Simulation summary

intermetallic VFeNi2 (P4/mmm), +1% biaxial strain parallel to (001) by DFT-PBEsol (remark: doubtful) => calculated band-gap energy 0.00 eV
CaSbO3 (R-3), on the lattice of CaBiO3 by HLE17 => optical absorption threshold at 10 per micron 2.184 eV, reflectance at 589 nm 24.66 %, n(589 nm) 2.945, optical constant k at λ = 589 nm 0.273, n(193 nm) 1.723, optical constant k at λ = 193 nm 1.243
KHCl2 (R-3m) by DFT (r2SCAN) => bulk modulus B0 13 GPa
C6H6In2F2O4 (P-1) by r²SCAN+D4 => effective mass of electrons 0.97 m₀
HgSc4P4Te (R3m) by DFT (r2SCAN) => volumetric mass density 5.088 g/cm^3, avg. NN distance rNN 2.697 Å, a-axis length 3.752 Å, cell length c 50.74 Å, mean bond length between the Sc site and its 4 nearest neighbours 2.665 Å
rubidium indium titanium chloride (RbIn2TiCl6) (R3) by MS-B86bl => density of states within about 0.2 eV of the Fermi energy 0.495 states/eV per atom, spin polarisation near the Fermi level 100 %, largest on-site spin moment 0.930 μB
TiGeO4 (I-4m2) by GW (G₀W₀@PBE) => calculated band-gap energy 4.39 eV
intermetallic MnSn6 (Cmcm) by optB86b-vdW => calculated band-gap energy 0.00 eV